{"compound": "Sc2TiNbGe2", "space_group": "P-4m2", "method": "DFT-r2SCAN", "mean atomic volume [Å³ per atom]": 18.8}
{"compound": "ordered Nb2Se0.25S0.75", "space_group": "I4mm", "method": "GFN1-xTB (tight binding)", "remark": "doubtful: it relaxed to a cell whose proportions differ from the given one's by over 8%", "mean atomic volume [Å³ per atom]": 17.0}
{"compound": "AuZn2Ga intermetallic", "space_group": "P4/mmm", "method": "DFT-PBEsol", "mean atomic volume [Å³ per atom]": 15.6}
{"compound": "Ag3CuIn intermetallic", "space_group": "Pnma", "method": "DFT-r2SCAN", "mean atomic volume [Å³ per atom]": 17.0}